DFT results

H at an interstitial site in low-density amorphous InGaZnO4, ρ = 5.24 g cm⁻³, realization no. 8 of the 168-atom cell; HISS + transition-state theory with r2SCAN prefactors (remark: a learned potential made the glass; the activation energy is too high, to judge by measurements); log10 of the defect diffusivity in cm²/s, charge +1, 100 °C: -24.3; log10 of the defect diffusivity in cm²/s, charge +1, 200 °C: -19.5; log10 of the defect diffusivity in cm²/s, charge +1, 300 °C: -16.3; log10 of the defect diffusivity in cm²/s, charge +1, 400 °C: -14.2